Formula  Functional  Remark  Result
AlI<sub>2</sub> on aluminum-terminated D0₂₃-structured ZrAl<sub>3</sub>(110)  optB88-vdW//rev-vdW-DF2  the same calculation in rev-vdW-DF2 missed its lab check; some starts fell apart, so it may be short-lived  formation energy relative to Al(s), HI(g) and H<sub>2</sub>(g) -3.70 eV
Si diffusion along the Σ3 (111)[1-10] symmetric tilt grain boundary in bcc Mo  PBEsol  the same calculation in r2SCAN missed its lab check  E<sub>m</sub> of the Si interstitial/interstitialcy along [1-10] 1.80 eV; E<sub>m</sub> of the Si interstitial/interstitialcy along [11-2] 1.80 eV